Calculated properties

anatase-phase TiO2 with 1 B substituted for Ti and 1 H inserted interstitially in a cell of 8 formula units, space group P1, fully optimized lattice, most stable atomic arrangement found by r2SCAN+rVV10 (remark: not checked against measurements) => B effective coordination number 3, maximum B displacement from the ideal position 1.12 Å, maximum O displacement from the ideal position 0.42 Å, average length of the bonds to hydrogen 0.988 Å, min. H bond length 0.988 Å, H effective coordination number 1